{"formula": "C15 ZrFe₂", "xc": "DFT (PBEsol)", "a-axis length [Å]": 6.935, "theoretical density [g/cc]": 8.082, "average nearest-neighbor distance [Å]": 2.593, "experiment": "a = 7.074 Å (C15 Laves, polycrystal, X-ray diffraction), density = 7614 kg/m³ (C15 Laves, polycrystal, theoretical density from lattice constant, XRD)"}
{"formula": "AlB3N4", "sg": "Imm2", "case": "at 1 GPa", "xc": "PBE+D3(BJ)", "remark": "doubtful", "harmonic mean of the directional hole effective masses [m₀]": 1.121}
{"formula": "ZrTaWC₃", "sg": "P3̄m1", "case": "P-3m1 order with 33% unlike pairs", "xc": "DFT (PBEsol)", "theoretical density [g/cc]": 12.18, "average nearest-neighbor distance [Å]": 2.216, "a-axis length [Å]": 3.163, "c-axis length [Å]": 15.49}
{"formula": "BAlAs₂", "sg": "P4̄m2", "xc": "DFT (PBE)", "B_0 [GPa]": 89}